Calculated properties

HfTiC2 (space group R-3m), (10-10) surface, 5.5 Å film
functional: DFT (PBEsol)
density of states within about 0.2 eV of the Fermi energy: 0.654 states/eV per atom

hcp Al (space group P63/mmc), (11-20) surface, 9.9 Å film
functional: DFT (PBE)
density of states within about 0.2 eV of the Fermi energy: 0.504 states/eV per atom

Si2CGe (space group R3m, No. 160)
functional: r2SCAN meta-GGA
density of states within about 0.2 eV of the Fermi energy: 0.202 states/eV per atom
mean Fermi speed: 7.958 10⁵ m/s

(010) orthorhombic PtSi surface (space group Pnma, No. 62), 7.3-Å-thick slab
functional: RPBE
density of states within about 0.2 eV of the Fermi energy: 0.398 states/eV per atom

L10 AuAg (space group P4/mmm), (101) surface, 12.0 Å film
functional: PW91
density of states within about 0.2 eV of the Fermi energy: 0.291 states/eV per atom

Fe2P-type Pt2Ge (space group P-62m)
functional: SCAN
density of states within about 0.2 eV of the Fermi energy: 0.186 states/eV per atom

(001) CoPd surface (space group C2/m, No. 12), 4.4-Å-thick slab
functional: DFT (PBEsol)
density of states within about 0.2 eV of the Fermi energy: 1.253 states/eV per atom
spin polarisation near the Fermi level: -77.13 %
maximum spin magnetic moment on a single atom: 2.057 μ_B

(110) Ru2FePb surface (space group Fm-3m, No. 225), 8.8-Å-thick slab
functional: DFT (PBE)
density of states within about 0.2 eV of the Fermi energy: 1.169 states/eV per atom
spin polarisation near the Fermi level: 25.76 %
maximum spin magnetic moment on a single atom: 3.151 μ_B

YCuCoP2 (space group I-4m2), (100) surface, 5.8 Å film
functional: DFT-LDA
density of states within about 0.2 eV of the Fermi energy: 0.737 states/eV per atom

3C-Ag
functional: DFT (PBEsol)
remark: doubtful
density of states within about 0.2 eV of the Fermi energy: 0.264 states/eV per atom

2H-TaS2
functional: r2SCAN meta-GGA
density of states within about 0.2 eV of the Fermi energy: 0.728 states/eV per atom

BaSi (space group Cmcm), (100) surface, 7.4 Å film
functional: r2SCAN meta-GGA
density of states within about 0.2 eV of the Fermi energy: 0.751 states/eV per atom

(11-20) AgIn surface (space group P-6m2, No. 187), 8.1-Å-thick slab
functional: DFT (PBE)
remark: doubtful
density of states within about 0.2 eV of the Fermi energy: 0.268 states/eV per atom

TaNi2, (110)-cut slab, roughly 11 angstroms thick
functional: DFT (PBE)
density of states within about 0.2 eV of the Fermi energy: 0.583 states/eV per atom

NbSnS4 (space group C2/m, No. 12), free-standing 2D crystal, number of layers: 2
functional: optB88-vdW
density of states within about 0.2 eV of the Fermi energy: 0.431 states/eV per atom

PtSn2, (111)-cut slab, thickness ≈ 11 Å, In substituted for the outermost Sn
functional: WC
density of states within about 0.2 eV of the Fermi energy: 0.445 states/eV per atom

(100) ZrCuSiAs surface (space group P4/nmm, No. 129), 7.3-Å-thick slab
functional: DFT (PBE)
density of states within about 0.2 eV of the Fermi energy: 0.525 states/eV per atom

HfCd (space group P4/nmm)
functional: r2SCAN+D3(BJ)
density of states within about 0.2 eV of the Fermi energy: 0.498 states/eV per atom

TiSi, (010)-cut slab, thickness ≈ 8 Å, Hf substituted for the outermost Ti
functional: DFT (PBEsol)
density of states within about 0.2 eV of the Fermi energy: 0.615 states/eV per atom

ZrSnSe4 (space group P2/m, No. 10), free-standing 2D crystal, number of layers: 2
functional: DFT-LDA
density of states within about 0.2 eV of the Fermi energy: 0.254 states/eV per atom

(010) LiMg2Sn surface (space group Cm, No. 8), 4.9-Å-thick slab
functional: DFT-LDA
density of states within about 0.2 eV of the Fermi energy: 0.468 states/eV per atom

(11-20) MoN surface (space group P63/mmc, No. 194), 7.1-Å-thick slab
functional: DFT-LDA
density of states within about 0.2 eV of the Fermi energy: 0.594 states/eV per atom

(110) CsCl-type CoAl surface, 6.0-Å-thick slab
functional: DFT (PBE)
density of states within about 0.2 eV of the Fermi energy: 0.882 states/eV per atom

PdNi2 (space group P-3m1), (11-20) surface, 5.3 Å film
functional: vdW-DF-cx
density of states within about 0.2 eV of the Fermi energy: 2.000 states/eV per atom
spin polarisation near the Fermi level: -84.43 %
maximum spin magnetic moment on a single atom: 0.862 μ_B